Simulation summary

Crystal, Space group, System, Theory, Remark, Energy of formation [eV per atom], experimental value
Sr₂Ni₇Cd₃O₁₄, "C2/m, no. 12", -, PBE+U, -, -1.26, -
GeSn₂N₄, "P2₁/m, no. 11", -, DFT-PBE, -, 0.32, -
HfTi₃, "P6̄m2, no. 187", -, RPBE, -, 0.04, -
CaZrPb₂Si₂, "Imm2, no. 44", -, DFT-PBE, -, -0.05, -
Hf2ZrSiO8, Amm2, -, DFT (LDA), doubtful: it includes the strain energy of another functional's geometry, -3.43, -
Pb2CdSeTe2, I4mm, -, DFT (r2SCAN), -, -0.50, -
Mg₂H₂SiO₅, "Imm2, no. 44", -, MACE-MPA-0 (machine-learned potential), -, -2.42, -
TiNbAl₄, "Amm2, no. 38", -, PET-OMAD-S (machine-learned potential), -, -0.35, -
NaCl-type LaS, -, -, DFT-PBEsol, -, -2.25, "formation enthalpy -456 kJ/mol, or -2.363 eV/atom (298 K)"
Co₈GeSi₇, "R3, no. 146", -, DFT-PBEsol, -, -0.67, -
Ba₂CoS₂Br₂, "I4/mmm, no. 139", spins ferromagnetic, DFT-PBE, -, -1.55, -
TiMo₃Te₈, "P6̄m2, no. 187", -, rVV10, -, -0.26, -
Bi₂OSeCl₂, "P4̄m2, no. 115", -, DFT-PBEsol, -, -0.67, -
ZrNb₅N₆, "P6̄m2, no. 187", -, DFT-PBEsol, -, -1.44, -
TiNiGeSi, "Pm, no. 6", -, DFT-PBEsol, -, -0.46, -
Mg₂TeS, "Cm, no. 8", -, DFT (r2SCAN), -, -1.33, -